Computed values

Compound; Case; Theory; Remark; dTS(Ir-C), breaking bond [Å]; Imaginary frequency of the transition state (magnitude, rigid slab) [cm⁻¹]; Total net Bader charge of the adsorbed species in the TS geometry [e]; ZPE correction to Ea,fwd [eV]
reaction Ir(MeCp)(chd)* → Ir(MeCp)* + chd* on Ir(211) precovered with 7.7 NH per nm²; 1.82 nm² cell, chd: 1,3-cyclohexadiene; rev-vdW-DF2; "the barrier may be far too high, as the path may not begin at the reactant's lowest pose; a lower path may have been missed; DFT didn't follow the whole path"; 3.09; 54; -0.21; -0.11